| Compound | Symmetry | Case | Theory | Remark | A_iso(⁵⁵Mn) [MHz] | Dipolar part T of the ⁵⁵Mn hyperfine interaction (A∥ = a_iso + 2T) [MHz] |
|---|---|---|---|---|---|---|
| α-GaN | - | V_N-Mn_Ga complex, charge 0, spin 5/2, about Cs symmetry, nucleus: Mn with 3 N at 2.06 Å, part of the defect and with the most spin | PBEsol on HSE06 geometries | transition-metal guests' couplings missed their lab check; the orbital term is left out, and may be large | -61.2 | -4.79 |
| diamond cubic Si | Fd-3m | Ga on Si's site next to interstitial Mn, charge 0, spin 2, about Cs symmetry, nucleus: Mn with 9 Si at 2.45 to 2.80 Å and 1 Ga at 2.49 Å, part of the defect and with the most spin | DD-PBE0 on HSE06 geometries | transition-metal guests' couplings missed their lab check; the orbital term is left out, and may be large | -90.1 | -11.8 |
| baddeleyite (O2Zr) | - | Mn_Zr, charge -2, spin 5/2, about C1 symmetry, nucleus: Mn with 7 O at 2.09 to 2.45 Å, part of the defect and with the most spin | DD-PBE0 on HSE06 geometries | transition-metal guests' couplings missed their lab check; the orbital term is left out, and may be large | -164 | -0.75 |